{"formula": "h-BN-like bulk Al0.75Sc0.25N (layers kept flat) with 6.25% of the cations replaced by Mg and 2.08% of the N atoms removed for charge compensation", "case": "stress-free, one quasi-random Al33Sc12Mg3N47 cell", "xc": "r2SCAN+rVV10", "effective coordination number of nitrogen": 4.6, "average first-shell bond length of N [Å]": 1.999}
{"formula": "a 6-atom Cu cluster on bare TiN(111), ending in Ti", "case": "lowest form found, unreacted with the surface", "xc": "r2SCAN+rVV10", "remark": "this method missed its lab check; a larger cell may hold a lower, longer shape; the slab's magnetism may be an artefact", "per-atom dissociation energy of the supported cluster into isolated adatoms [eV]": 0.30, "excess energy per atom relative to the bulk metal [eV]": 0.02, "energy released per atom on forming the adsorbed cluster from free gas-phase atoms (positive if exothermic) [eV]": 4.12, "ΔE of fission into supported clusters of size 4 and 2 [eV]": 0.48, "ΔE of fission into supported clusters of size 3 and 3 [eV]": 0.37}
{"formula": "aqueous reaction H3PO4 + [Si(OH)3(OAl(OH)3)]⁻ → [P(O)(OH)2(OAl(OH)3)]⁻ + Si(OH)4", "case": "undissociated molecules at 1 mol/L in pure water, no explicit solvent", "xc": "r2SCAN-D4/SMD//B3LYP-D4", "remark": "checked against only a few measurements", "reaction free energy at 25 °C [kJ/mol]": -33.6}
{"formula": "zinc-blende BP", "sg": "F-43m", "case": "F_P, neutral, F relaxed off the site, 1e20 defects/cm³", "xc": "PBEsol (partly with r2SCAN force constants) + T-matrix and Boltzmann transport", "remark": "the same calculation in r2SCAN missed its lab check; from a small supercell, whose images affect the defect strongly", "lattice thermal conductivity at room temperature with a boundary scattering length of 20 nm [W/m·K]": 23.6, "lattice thermal conductivity at room temperature with a boundary scattering length of 100 nm [W/m·K]": 46.2, "lattice thermal conductivity at room temperature with a boundary scattering length of 1000 nm [W/m·K]": 73.7}
{"formula": "(Gd, Ta) co-doped monoclinic ZrO2 (P21/c) with 3.12% Gd and 3.12% Ta on the cation sites", "case": "stress-free, one quasi-random Zr30GdTaO64 cell", "xc": "HSE06", "remark": "not checked against measurements", "short lattice constant of the pseudocubic cell [Å]": 5.157, "second-longest pseudocubic lattice parameter [Å]": 5.202, "largest pseudocubic lattice parameter [Å]": 5.331}
{"formula": "borophosphosilicate glass with three B and two P to 14 Si (modelled as Si28B6P4O75)", "case": "reaction P=O + H2O → P(OH)-OH of one molecule with one P=O bond, at one 1.45 Å bond picked as typical, with the attacked P bonded to O at 1.45, O at 1.57, O at 1.57 and O at 1.58 Å, and the double bond's O to P at 1.45 Å, the 2nd of 2 such", "xc": "r2SCAN+rVV10", "remark": "this method missed its lab check on reaction energies; the glass is a bond-switching model", "ΔG_rxn (25 °C, each gas at 1 bar) [eV]": 0.56, "ΔG_rxn (400 °C, each gas at 1 bar) [eV]": 1.19, "ΔG_rxn (900 °C, each gas at 1 bar) [eV]": 1.97}
{"formula": "gas-phase dissociative electron attachment e⁻ + Mo(EtCp)2H → Mo(EtCp)H + EtCp⁻", "xc": "PBE0-D3(BJ)//ωB97X-D3(BJ)", "remark": "not checked against measurements; a ground state's spin is unsure", "thermochemical threshold at 0 K [eV]": 3.30}
{"formula": "gas-phase reaction La(NEtMe)3 + NH3 → La(NH2)(NEtMe)2 + HNEtMe", "xc": "ωB97M-V//PBE0-D3(BJ)", "remark": "not checked against measurements; the saddle lies below the separated products; the reactants first form a complex; the barrier from the reactants' complex may be much higher", "apparent enthalpy barrier of the single step at 298 K, relative to infinitely separated reactants [kJ/mol]": -38.4, "Gibbs free energy of activation at 298 K and 1 bar (one step, relative to separated reactants) [kJ/mol]": 5, "Gibbs free energy of activation at 500 K and 1 bar (one step, relative to separated reactants) [kJ/mol]": 37, "Gibbs free energy of activation at 700 K and 1 bar (one step, relative to separated reactants) [kJ/mol]": 67}